When FeCo₂Pd [No. 99] is calculated with AM05, the formation energy is 0.03 eV/atom.